Simulation summary

r²SCAN+U predicts that double perovskite IrNiSr₂O₆ (space group P2₁/c) has a magnetic moment of 0.0 μB per atom.

r²SCAN+U gives monoclinic Ni₅Li₂O₁₀ (space group C2/m) a magnetic moment of 0.1 μB per atom.